Simulation summary

Within DFT (LDA), SnS-type PbSnS2 monolayer with upper Sn–S and lower Pb–S sublayers, uncharged 180° domain wall (wall initially placed between two atomic rows, two walls per 10-cell supercell) (remark: not checked against measurements; the walls overlap; the wall may be at a saddle, and functionals differ widely) is found to have a domain wall energy (negative if stripe domains are favored) of 1.61 meV/Å and a maximum polar displacement between domain walls normalized to the single-domain value of 0.37.

an uncharged 180° domain wall in an NbOI2-type monolayer of NbOClBr (Cl and Br on alternate bridges, with the metals paired across Cl) (started between two pairs of chains, two walls per 2 cells) was studied in r2SCAN+rVV10 (remark: not checked against measurements; the wall may be at a saddle, and functionals differ widely), where its domain wall energy (negative if stripe domains are favored) equals 0.16 meV/Å and its maximum polar displacement between domain walls normalized to the single-domain value equals 0.99.

an uncharged 180° domain wall in an SnS-type monolayer of Ge2STe (Ge and S above, Ge and Te below) (started on a row with a lower metal, two walls per 10 cells) was studied in DFT-PBEsol (remark: not checked against measurements; the wall may be at a saddle, and functionals differ widely), where its domain wall energy (negative if stripe domains are favored) equals 56.35 meV/Å, its wall width from the steepest gradient between rows equals 4.5 Å and its maximum polar displacement between domain walls normalized to the single-domain value equals 0.98.